Simulation summary

Q: What does r²SCAN give for Sr2Ca2Bi2O (space group I4/mmm, #139)?
A: The lattice contribution to the thermal conductivity along a at room temperature (Boltzmann transport, r2SCAN functional) is 3.32 W m-1 K-1, the b-axis κ_l at room temperature obtained by solving the BTE with the r²SCAN functional is 3.32 W m-1 K-1, the c-axis phonon thermal conductivity κ_ph at room temperature (Boltzmann transport equation, r²SCAN meta-GGA) is 1.24 W m-1 K-1, the thermal-conductivity-weighted median phonon mean free path at room temperature from r2SCAN BTE calculations is 25.7 nm, the lattice contribution to the thermal conductivity at room temperature (directional average, single isotope per element, r2SCAN + BTE) is 2.63 W m-1 K-1 and the four-phonon scattering rate of heat-carrying phonons normalized to their total rate at room temperature (Boltzmann equation, r2SCAN functional) is 16.6 %.

Task: estimate the r2SCAN+rVV10 result for Cu2BeSiS4 (space group I-4, #82).
Answer: lattice contribution to the thermal conductivity along a at room temperature (Boltzmann transport, r2SCAN functional) 8.50 W m-1 K-1, b-axis κ_l at room temperature obtained by solving the BTE with the r²SCAN functional 8.50 W m-1 K-1, c-axis phonon thermal conductivity κ_ph at room temperature (Boltzmann transport equation, r²SCAN meta-GGA) 8.45 W m-1 K-1, thermal-conductivity-weighted median phonon mean free path at room temperature from r2SCAN BTE calculations 229.5 nm, lattice contribution to the thermal conductivity at room temperature (directional average, single isotope per element, r2SCAN + BTE) 8.53 W m-1 K-1 and four-phonon contribution to the total scattering rate of heat-carrying phonons at room temperature (dispersion-corrected r2SCAN) 12 %